| Formula | Space group | System | Functional | Result |
|---|---|---|---|---|
| SrAcFeO4 | I4mm | Zn incorporated on the Fe sublattice, site fraction 1/5 | r²SCAN | lattice constant a 3.864 Å; lattice constant c 13.22 Å; mean distance from the doped site to its 4 nearest neighbours 2.007 Å; change in volume per atom -0.330 % |
| Cu3Sn | I4/mmm | Li incorporated on the Cu sublattice (site 2 of 2), site fraction 1/24 | HSE | density of states within about 0.4 eV of the Fermi level 0.218 states/eV per atom |
| CoNi2Ga6 | P-3m1 | neutral vacancy on the Ni sublattice, 36-atom supercell | r2SCAN+rVV10 | density of states within about 0.4 eV of the Fermi level 0.481 states/eV per atom |
| copper(I) hexafluoroantimonate (CuSbF6) | P-31c | Mg incorporated on the Cu sublattice, site fraction 1/6 | DFT-LDA | density of states within about 0.4 eV of the Fermi level 0.155 states/eV per atom |
| Mn4GaAl | - | (100) film, about 8 Å thick ({110} on the underlying tetragonal axes), with Si for the outermost Al | r²SCAN | density of states within about 0.2 eV of the Fermi level 0.790 states/eV per atom; spin polarisation near the Fermi level -23.84 %; largest spin moment on one atom 3.377 μB |
| MnCoAlB2 | Amm2 | (010) face, t_film = 8.7 Å | SevenNet-l3i5 (machine-learned potential) | surface energy 2.64 J/m2 |
| Y6Al2C | Fm-3m | (111) face, t_film = 16.6 Å | HSE | density of states within about 0.2 eV of the Fermi level 0.530 states/eV per atom |
| molybdenum mononitride (MoN) | P63/mmc | Ge incorporated on the Mo sublattice (site 1 of 2), site fraction 1/16 | MACE-MPA-0 (machine-learned potential) | substitution energy 3.36 eV |